GGA-PBEsol predicts that RbLiCd3O4 (space group Cm) has a V/N of 15.3 Å³ per atom.